DFT results

DFT (PBEsol) gives NbTa$_2$N$_3$ (Pmm2) (ε_[010] = +2%, uniaxial) a volume of 11.3 Å3/atom.
DFT (PBE) predicts that ordered Cd$_{0.5}$Zn$_{0.5}$Te (I$\bar{4}$2d) (remark: doubtful: the cell may not be fully relaxed) has a volume of 32.8 Å3/atom.
DFT (PBEsol) gives MgSrS$_2$ (P4/mmm) a volume of 22.7 Å3/atom.
rigid-ion Morse (force field) predicts that Ti$_2$SrCaO$_6$ (Pmm2) (under biaxial strain of -1% in the (001) plane) (remark: doubtful) has a volume of 11.6 Å3/atom.